Simulation summary

RuAl, (110)-oriented film, roughly 12 Å in thickness, outermost Al sites occupied by Ti
functional: LDA
electronic DOS in a window of about ±0.2 eV centered on the Fermi energy: 0.626 states/eV per atom

IrCu<sub>2</sub>Al<sub>3</sub> (Cmmm, no. 65), neutral V<sub>Ir</sub>, 24-atom cell, chemical potentials of the pure elements
functional: rSCAN
remark: doubtful: it includes the strain energy of another functional's geometry
formation energy: 1.8 eV

NaCrSe<sub>2</sub> (R-3m, no. 166), Mg<sub>Cr</sub>, Mg doping level: 14.3%
functional: LDA
total magnetization of the cell: 17.02 μ_B
maximum local spin moment: 2.747 μ_B

Ti<sub>2</sub>HfCN<sub>2</sub> (P3m1, no. 156), neutral N<sub>C</sub>, supercell of 24 atoms
functional: PBE
electronic DOS in a window of about ±0.4 eV centered on the Fermi energy: 0.366 states/eV per atom

(11-20)-oriented 2H-AlP surface, 13.5 Å slab
functional: PBEsol
conduction band minimum below the vacuum level: 4.1 eV

Pt<sub>2</sub>S<sub>3</sub>Te (P3m1, no. 156), As<sub>S</sub> (site 2 of 3), substituted fraction x = 1/12
functional: vdW-DF-C09
electronic DOS in a window of about ±0.4 eV centered on the Fermi energy: 0.294 states/eV per atom

SrPdPtAs2 (P4/nmm), (110) surface, 4.4 Å film
functional: PBE
electronic DOS in a window of about ±0.2 eV centered on the Fermi energy: 0.590 states/eV per atom

β-H<sub>2</sub>NiO<sub>2</sub>, free-standing 2D crystal, number of layers: 2
functional: PW91
conduction band minimum below the vacuum level: 1.4 eV

B2NP, (11-20) film, about 7 Å thick (on the ordered crystal's own axes), with As for the outermost P
functional: PBEsol+D3
valence band maximum below the vacuum level: 4.8 eV

Al<sub>2</sub>AsPO<sub>8</sub> (I-4, no. 82)
functional: MACE-MPA-0+D3(BJ) (machine-learned potential)
K<sub>0</sub>: 19 GPa

W2MoSi6 (Fmmm), (010) surface, 7.9 Å film
functional: PBE
electronic DOS in a window of about ±0.2 eV centered on the Fermi energy: 0.590 states/eV per atom

TiSnTe<sub>2</sub>Se<sub>2</sub>, free-standing 2D crystal
functional: PBEsol
remark: doubtful: the cell's symmetry or starting geometry may have kept it from a lower structure
work function: 5.4 eV

Heusler MnNi2Ge (Fm-3m), (110) surface, 6.1 Å film
functional: LDA
magnetic moment: 1.1 Bohr magnetons per atom

FeTeSe (Pmn2<sub>1</sub>, no. 31)
functional: HSE06
calculated minimum direct band gap: 1.473 eV

(100)-oriented rutile GeO<sub>2</sub> surface (P4<sub>2</sub>/mnm, no. 136), 4.4 Å slab
functional: LDA
conduction band minimum below the vacuum level: 6.4 eV

(11-20)-oriented MgCdZn<sub>2</sub>O<sub>4</sub> surface (P3m1, no. 156), 6.6 Å slab
functional: PBEsol
valence band maximum below the vacuum level: 5.7 eV